Within PBEsol on HSE06 geometries, F on O's site next to a vacancy of Mg in MgO [Fm-3m] (charge +2, spin 3/2, about C2v symmetry, nucleus: Mg with 6 O at 2.00 to 2.25 Å, 2.25 Å from the atom with the most spin, mean of 2 alike) (remark: HSE06, which gave the structure, may spread the hole too far; the isotropic part lacks core polarization) is found to have a ²⁵Mg isotropic hyperfine coupling constant of 0.94 MHz and an axial component b of the ²⁵Mg hyperfine tensor (A∥ = A_iso + 2b) of -0.15 MHz.